Calculated properties

We ran DFT-PBE on GeC [Cm, no. 8] and found that its volume is 12.3 Å³ per atom.

We ran WC on SrPbHf2O6 [P4/mmm] (remark: doubtful: it includes the strain energy of another functional's geometry) and found that its formation energy is -2.95 eV per atom.

When Cs2CrV4O13 [Cm, no. 8] is calculated with PBE+U, the volume is 19.8 Å³ per atom.

When K2SeBr6 [Fm-3m, no. 225] (+0.5% uniaxial deformation along [110]) is calculated with rSCAN (remark: doubtful), the electron effective mass is 0.36 electron masses.

We ran HSE06@PBE on a nanosheet of GeS (in-plane strain: +1.5%, biaxial) and found that its calculated smallest direct gap is 2.722 eV.

We ran DFT-r2SCAN on ordered W0.5Mo0.5Pt [Pm, no. 6] and found that its density of states within about 0.2 eV of the Fermi level is 0.713 states/eV per atom.

When TiWO5 [I4mm] is calculated with DFT-HSE06, the calculated smallest direct gap is 1.921 eV.

When TiNiGe [Pnma, no. 62] (6 GPa) is calculated with DFT-r2SCAN, the calculated band gap is 0.00 eV.